ordered In<sub>0.625</sub>Ga<sub>0.125</sub>Al<sub>0.25</sub>As [Pm], neutral In self-interstitial (In<sub>i</sub>), calculated in a cell of 32 atoms by r²SCAN => greatest distance moved by any host atom 2.715 Å
InNa<sub>3</sub>P<sub>2</sub>O<sub>8</sub> [C2/m], neutral interstitial He (He<sub>i</sub>), calculated in a cell of 42 atoms by r²SCAN => greatest distance moved by any host atom 0.118 Å
SrAg3Ga [I4mm], neutral Ga interstitial, 25-atom cell by r²SCAN => greatest distance moved by any host atom 2.472 Å
HfAgKF<sub>6</sub> [P312], neutral interstitial He (He<sub>i</sub>), calculated in a cell of 27 atoms by r²SCAN => greatest distance moved by any host atom 0.208 Å